Within GGA-PBEsol, Ga2PAs in R-3m, #166 is found to have a density of states within about 0.2 eV of the Fermi energy of 0.462 states/eV per atom and a Fermi-surface average of v_F of 8.395 10⁵ m/s.